Simulation summary

At the LDA level, Pt4Te3S [I-42m] (remark: doubtful: the cell and its end members may not have kept one structure) shows an energy of mixing from PtS and PtTe in the P42/mmc structure of 76.22 meV/atom.